Calculated properties

At the RPBE level, diffusion of the interstitial H along the (112)[1-10] symmetric tilt grain boundary in θ-CuAl2 (remark: not checked against measurements) shows a diffusion barrier along [1-10] of 0.66 eV, a diffusion barrier along [11-1] of 0.60 eV, an excess migration barrier over bulk for the easiest direction of 0.48 eV and a migration barrier in the easiest direction minus the bulk's, plus the segregation energy of 0.43 eV. At the r2SCAN meta-GGA level, a Ga atom (bonded to 4 O; 3.50 Å from the defect) at interstitial H (charge -1; as H on metal; nearest metals Ga at 1.5 Å, Ga at 2.7 Å, Ga at 2.9 Å, In at 3.2 Å and Ga at 3.3 Å) in non-crystalline In-Ga oxide of metal composition In:Ga = 1:5 (remark: not checked against measurements; a learned potential made the glass; usually not the lowest form at this charge; includes a lasting rearrangement of the glass; without the cell's charged background, about 0.2 eV higher per unit of positive charge; with the core hole its sign may differ) shows an initial-state Ga 1s binding energy relative to the average for gallium in the defect-free film of -0.12 eV and a ΔE<sub>B</sub>(Ga 1s, initial state) with respect to the same site in the defect-free cell of -0.02 eV. At the LAK + Landauer transport level, fcc Cu with Zn at its Σ7 (111) twist grain boundary (substitutional (Cu replaced), solute loading 0.86 atoms per nm²) (remark: the same calculation in r2SCAN missed its lab check on pure metals' clean boundaries; the solute changed the boundary's structure; may not be converged) shows a ΔRA relative to the clean boundary of -0.007 fΩ m², a Sharvin-corrected specific resistance of 0.0975 fΩ m², an average probability of electron reflection of 9.81 % and an areal Landauer conductance of 1.006 ×10¹⁵ S/m². According to optB88-vdW//rev-vdW-DF2, the surface reaction cyclo[CH<sub>2</sub>CH<sub>2</sub>CH<sub>2</sub>CH<sub>2</sub>CH<sub>2</sub>CH<sub>2</sub>CHCH](ads) → cyclo[CH<sub>2</sub>CH<sub>2</sub>CH<sub>2</sub>CHCH<sub>2</sub>CH<sub>2</sub>CHCH](ads) + H(ads) on Ir(100) (remark: not checked against measurements) has a surface reaction energy ΔE, each adsorbate in its own cell of -0.10 eV. At the r²SCAN+rVV10 level, Mn/Ru(0001) (single adatom, B step, triangular microfacet) (remark: this method missed its lab check on metal adatoms; the program warned about an electronic state; the slab's magnetism may be an artefact) shows an atomic adsorption energy at the ascending step edge, relative to the free atom (negative if bound) of -4.074 eV. According to PBEsol on HSE06 geometries, In on Hf's site next to interstitial H in monoclinic HfO2 [P21/c] (charge +1, spin 1/2, about C1 symmetry, nucleus: Hf with 7 O at 2.07 to 2.20 Å, 2.07 Å from the atom with the most spin) has a ∫(ρ↑ − ρ↓) dV over the atom's Voronoi cell of -0.012 electrons. At the HSE06 on r²SCAN geometries level, an In atom (bonded to 5 O; 2.50 Å from the defect) at an O vacancy (charge +2; the missing O was bonded to 3 In; nearest metals In at 2.5 Å, In at 2.6 Å, In at 3.0 Å, Zn at 3.2 Å and Zn at 3.4 Å) in amorphous In-Ga-Zn oxide (In:Ga:Zn = 3:1:2) (remark: such values missed their lab check, which had only other elements; a learned potential made the glass) shows a ¹¹⁵In C_Q of 420 MHz. At the HSE06 hybrid DFT level, the Y–Al complex (YHf–AlZr) in HfZrO<sub>4</sub> [Pc, #7] (alloy with ordered site occupancies, energetically preferred defect structure taken separately for each charge) (remark: not checked against measurements) shows a minimum principal component of the elastic dipole tensor for q = 0 (positive = expansive) of 4.2 eV, an intermediate eigenvalue of the elastic dipole tensor in charge state 0 (positive for lattice expansion) of 11.0 eV and a P<sub>1</sub> in the 0 charge state (elastic dipole principal values ordered P<sub>1</sub> ≥ P<sub>2</sub> ≥ P<sub>3</sub>, positive for dilatation of the crystal) of 11.7 eV. According to r²SCAN with HSE06 band edges, a Ni dopant on a Ga site (NiGa) in CuAu-I GaAlAs<sub>2</sub> (chemically ordered alloy) (remark: this method missed its lab check on levels) has a zero-phonon energy for electron capture at a centre of charge 0 of 1.18 eV, a reorganization energy for electron capture by the q = 0 defect of 0.17 eV, a mean phonon energy ħω for electron capture at q = 0 of 28 meV, a lower bound on the HR factor for electron capture at charge 0 of 5.9, a classical ΔE<sub>b</sub> for nonradiative electron capture at charge 0 of 1.55 eV and a luminescence band width at 300 K for capture of an electron by the defect with charge 0 of 0.23 eV. According to rev-vdW-DF2//r²SCAN+rVV10, the reaction La-O-H* + ZnEt2 → La-O-ZnEt* + C2H6 (next cycle's ligand exchange; following O-H* + LaCp3 → O-La(C5H5)2* + CpH and then O-La(C5H5)2* + H2O → O-La(C5H5)(OH)* + CpH and then O-La(C5H5)(OH)* + H2O → O-La(OH)2* + CpH; the grafted La is bonded to two O and two OH of the surface) on SiO<sub>2</sub>(101) (α-cristobalite, 4.9 single silanols/nm²) (1.63 nm² supercell) (remark: not checked against measurements; the starting surface has a lower form) has a reaction energy from separated reactants to separated products of -2.11 eV, an E(adsorbed products before desorption) − E(separated reactants) of -2.37 eV and an energy required to desorb the gaseous product of 0.27 eV. At the level of a mean-field microkinetic model on r²SCAN+rVV10//rev-vdW-DF2 (worse than guessing on published processes), thermal ALD of TiSi2 on Si/Ti-terminated C54-TiSi2(131) (axes a < b < c) from TiCpCl3, then Si2H6 (doses: 10 Pa for 2 s then 100 Pa for 10 s, with 5 s purges) (remark: this model missed its lab check; the model has no sink for the precursor's carbon, so any that stays limits growth; saturation is unsure, as dense layers rebuild the surface; no growth of TiSi2, with solid SiC favoured; that may be false, as this functional puts deposition too far uphill) shows a net Si growth per cycle at 100 °C of 0.00 atoms/nm², a net Ti growth per cycle at 100 °C of 0.00 atoms/nm², a net Si growth per cycle at 200 °C of 0.00 atoms/nm², a net Ti growth per cycle at 200 °C of 0.00 atoms/nm², a net Si growth per cycle at 300 °C of 0.00 atoms/nm² and a net Ti growth per cycle at 300 °C of 0.00 atoms/nm². At the RPBE//rev-vdW-DF2 level, Cl loss from SiH<sub>2</sub>Cl<sub>2</sub>* to give SiH<sub>2</sub>Cl* and Cl* on the Si-terminated (110) facet of Mo<sub>3</sub>Si already carrying 7.4 Br adatoms per nm² (surface cell area 1.35 nm²) (remark: the reactant is unbound in this method, so this means little) shows an E<sub>TS</sub> − E<sub>IS</sub>, with the adsorbed reactant as initial state of 3.29 eV. According to HSE06 on r²SCAN geometries, a Zn atom (bonded to 5 O; to 4 O without the defect; 2.91 Å from the defect) at an O vacancy (charge +2; the missing O was bonded to 4 Zn; nearest metals Zn at 1.7 Å, Zn at 2.4 Å, Zn at 2.7 Å, Zn at 2.9 Å and In at 3.1 Å) in non-crystalline In-Zn oxide of metal composition In:Zn = 1:5 (remark: such values missed their lab check; a learned potential made the glass; includes a lasting rearrangement of the glass) has a zinc-67 quadrupolar coupling C_Q of 14.4 MHz. At the PBEsol on r²SCAN geometries level, Ni diffusing by the vacancy mechanism in RuTi [Pm-3m, #221] (substituting for Ti, as a complex with a vacant Ti site) (remark: the same calculation in r2SCAN missed its lab check; an upper bound) shows an extrinsic diffusion activation energy (fixed vacancy concentration) of 2.91 eV. According to HSE06 hybrid DFT, the H–Ca complex (H<sub>i</sub>–Ca<sub>Ga</sub>) in wurtzite GaN [P6<sub>3</sub>mc, #186] (charge +1, spin 1/2, about C1 symmetry, nucleus: Ga with 4 N at 1.93 to 1.96 Å, 1.96 Å from the atom with the most spin) (remark: the isotropic part lacks core polarization) has a Fermi contact term for ⁶⁹Ga of -101 MHz and a Ga-69 dipolar hyperfine constant A<sub>dip</sub> (A∥ = A<sub>iso</sub> + 2A_dip) of 1.76 MHz. At the r2SCAN meta-GGA level, a Tc dopant on a Ti site (TcTi) in tetragonal SrTiO<sub>3</sub> (total magnetic moment 0 μB for q = +3 and 1 μB for q = +2) (remark: depends on the cell's size; may include a distortion of the host itself; such values missed their lab check) shows a relaxation energy in charge state +3, from the equilibrium geometry of charge state +2 of 0.73 eV, a S<sub>HR</sub> in charge state +3, from the geometry of charge state +2 of 15, an effective phonon frequency ħΩ for charge state +3 in the +3/+2 configuration coordinate diagram of 36 meV, a relaxation energy in charge state +2, from the equilibrium geometry of charge state +3 of 0.74 eV, a S<sub>HR</sub> in charge state +2, from the geometry of charge state +3 of 15 and an effective phonon frequency ħΩ for charge state +2 in the +3/+2 configuration coordinate diagram of 37 meV. At the r²SCAN+rVV10 level, P42/nmc tetragonal Hf<sub>0.25</sub>Zr<sub>0.75</sub>O<sub>2</sub>, Gd on 6.25% of cation sites, compensating O vacancies on 1.56% of O sites (cell and ions relaxed to zero stress, single Zr<sub>23</sub>Hf<sub>7</sub>Gd<sub>2</sub>O<sub>63</sub> SQS cell) (remark: not checked against measurements) shows a B<sub>H</sub> of 177 GPa and a Hill-averaged shear modulus of 62 GPa. At the harmonic transition-state theory on optB88-vdW//rev-vdW-DF2 level, the reaction Rh(cod)(Cp)* → Rh(cyclo[CCHCHCHCH])(cod)* + H* on Rh(111) precovered with 7.6 O per nm² (1.57 nm² cell, cod: 1,5-cyclooctadiene) (remark: the same calculation in rev-vdW-DF2 missed its lab check on clean surfaces' barriers; the layer has a lower arrangement that the search missed; the layer rearranges into a higher form than its reference, and a lower one may exist; the search may have missed a lower arrangement of the layer; any barrier to entering the layer is left out; may be too fast, as any rise to the separated fragments isn't counted) shows a log10(reaction probability per collision from the gas) at 300 °C, site blocking by the layer ignored of 0.0. At the BEEF-vdW on rescaled rev-vdW-DF2 geometries level, S/IrSi(011) (Si-terminated surface) (b < a < c setting, S coverage 1.3 nm⁻², lowest-energy site) (remark: the same calculation in rev-vdW-DF2 missed its lab check on pure metals) shows an adsorption energy E<sub>ad</sub> of sulfur with μ_S = E(H<sub>2</sub>S) − E(H<sub>2</sub>) (gas-phase molecules, E<sub>ad</sub> < 0 exothermic) of -1.06 eV. At the rev-vdW-DF2 on r²SCAN+rVV10 geometries level, one He atom in amorphous SiOₓ with x = 1.75 (modelled as Si40O70) (at one cell's lowest site, centred 3.12 Å from the nearest atom of the undisturbed glass, closest contact He to O 3.12 Å) (remark: not checked against measurements; the glass is a bond-switching model; a structure isn't fully relaxed) shows a dissolution energy (referenced to the free gas, negative if favorable) of -0.05 eV. At the LDA on r²SCAN+rVV10 geometries level, the Mo(110)/wz-Al<sub>0.67</sub>Sc<sub>0.33</sub>N(0001)/Mo(110) heterostructure under short-circuit conditions (8 cation planes thick, ordered alloy with zigzag chains of the rarer cation, bcc Mo strained to fit the film, abrupt single-domain model, with Hf in place of all the outermost cations at its top interface, polarized toward the top interface) (remark: not checked against measurements) shows a change in electron barrier height at the top interface relative to the stoichiometric interface of -0.40 eV. According to r2SCAN meta-GGA, the Ti–N complex (TiIn–NO) in bixbyite In<sub>2</sub>O<sub>3</sub> [Ia-3, #206] (charge 0, C1 symmetry, local vibrational mode: the 2nd highest of 3, mostly of atoms other than the defect's N, in a phonon gap) (remark: the structure may be metastable in r2SCAN) has a kinetic energy distribution (KED) fraction for the N atom in the defect of 0.02. At the rev-vdW-DF2 level, one palladium atom replacing a host atom 5.2 Å beneath the (100) face of ferromagnetic nickel shows a Pd height above the topmost atoms of the clean surface of -5.16 Å, a shift of Pd from its lattice site of 0.03 Å, a nearest-neighbor Pd–Ni distance of 2.51 Å, a Bader charge on Pd of -0.31 e, a ΔM<sub>slab</sub> of -0.2 μB and a maximum relaxation distance of any host atom of 0.09 Å. At the RPBE//rev-vdW-DF2 level, CH<sub>3</sub>OH* → CH<sub>2</sub>OH* + H* on Mo(321) already carrying 10.8 × 10¹⁴ F adatoms/cm² (surface cell area 1.11 nm²) (remark: the reactant is unbound in this method, so this means little) shows an E<sub>TS</sub> − E<sub>IS</sub>, with the adsorbed reactant as initial state of 1.38 eV. At the r²SCAN ΔSCF on r²SCAN+rVV10 geometries level, an N atom (in C6H14N; bonded to 2 C, and to Ti of the surface) of the adsorbed product of the step SiH3(NiPr2) → SiH3* + NiPr2* on clean rutile TiO<sub>2</sub>(110) (surface coverage 0.87 nm⁻²) (remark: its lab check passed, but had no case like this; the product may have lower forms) shows a BE(N 1s) relative to E<sub>vac</sub> of the surface prior to adsorption (single-line experimental calibration) of 403.23 eV. According to r2SCAN meta-GGA, a Ga atom (bonded to 4 O; 3.34 Å from the defect) at an O vacancy with one H 2.6 Å away (charge -1; as H on metal; the missing O was bonded to 3 Ga; the metals nearest to the vacant site are Ga at 1.4 Å, Ga at 1.6 Å, Ga at 2.2 Å, Ga at 3.4 Å and Zn at 3.4 Å) in amorphous Ga-Zn oxide (Ga:Zn = 2:1) (remark: not checked against measurements; a learned potential made the glass; metals trap two of the electrons; without the cell's charged background, about 0.2 eV higher per unit of positive charge; with the core hole its sign may differ) has an initial-state Ga 1s binding energy relative to the average for gallium in the defect-free film of 0.06 eV and a ΔE<sub>B</sub>(Ga 1s, initial state) with respect to the same site in the defect-free cell of -0.19 eV. At the r²SCAN+rVV10 level, 1L GaInTe<sub>3</sub> (α-In<sub>2</sub>Se<sub>3</sub> prototype, bottom→top Te-Ga-Te-In-Te) (reversed form (fourfold metal above) on the polar form's lattice, polar form being the one with its fourfold metal below) (remark: not checked against measurements; the reversed form is unstable) shows a vacuum-to-vacuum electrostatic potential step (top minus bottom) of 0.811 V. According to DFT-LDA, polar orthorhombic (Pca21) Hf0.5Zr0.5O2 with Y on 12.5% of the cation sites and compensating vacancies on 3.12% of the O sites (clamped to the polar phase's (001) plane at +2% biaxial strain, in its own lowest orientation, one quasi-random Hf14Zr14Y4O62 cell) (remark: not checked against measurements) has a shortest cell edge in the pseudocubic setting of 4.974 Å, an intermediate axis length of the pseudocubic unit cell of 5.137 Å and a longest pseudocubic lattice constant of 5.299 Å. At the HSE06 on r²SCAN geometries level, an O atom (bonded to 4 In; 2.40 Å from the defect) at an O vacancy (charge +2; the missing O was bonded to 4 In; nearest metals In at 2.2 Å, In at 2.3 Å, In at 2.4 Å, In at 2.8 Å and Zn at 3.2 Å) in non-crystalline In-Zn oxide of metal composition In:Zn = 1:1 (remark: such values missed their lab check; a learned potential made the glass) shows a ¹⁷O QCC (C_Q) of 1.07 MHz. At the r²SCAN on r²SCAN+rVV10 geometries level, a Si atom (in H8NSi3; bonded to 3 H and N; Si-N 1.84 Å) of reacted trisilylamine (split into H8NSi3 (on Ga and O) and H (on Ga)) on beta-Ga<sub>2</sub>O<sub>3</sub> (010) (clean surface) (surface coverage 0.73 nm⁻²) (remark: the surface is metastable, as it has a lower form; other products may be lower) shows a ground-state QTAIM charge of Si of 2.70 e, an atoms-in-molecules (AIM) charge on Si with the core vacancy present and its charge counted of 1.91 e and a core-hole-induced increase in the adsorbate's Bader electron count (overestimates CT) of 0.19. According to r²SCAN with semicore states, an O atom (bonded to 2 In and 1 Ga at 1.91 to 2.15 Å) (the lower in coupling of 2 such) in non-crystalline In-Ga oxide of metal composition In:Ga = 1:2 (quenched structure 3, no defects) (remark: such values missed their lab check; a learned potential made the glass) has a ¹⁷O QCC (C_Q) of -2.78 MHz. According to r²SCAN+rVV10//rev-vdW-DF2, CCHCHCHC(ads) on (Al,Co)-terminated CoAl(110) with preadsorbed Al (13.2 nm⁻²) (surface cell area 0.91 nm²) (remark: the same calculation in rev-vdW-DF2 missed its lab check on clean surfaces; the energy of spin polarization is rev-vdW-DF2's; the slab's lower magnetic state isn't used) has a coverage-induced change in adsorption energy from the clean surface (positive if weaker) of 1.46 eV.